Calculated properties

[r²SCAN+rVV10] H/Ge(110) surface, H-covered everywhere but the reaction site, reaction Si(SiH3)4(g) → Si(SiH3)3* + SiH3* (dissociative adsorption) at two bonded surface atoms (bare Ge and bare Ge), periodic surface cell, 1.36 nm²: TS bond distance Si-Ge, shorter of the two bonds formed in the reaction = 2.47 Å, distance between Si and Ge at the transition state, the longer of two bonds the reaction forms = 2.76 Å, TS bond length of the Si–Si bond that is cleaved = 2.60 Å, lower limit of the transition-state imaginary frequency = 372 cm⁻¹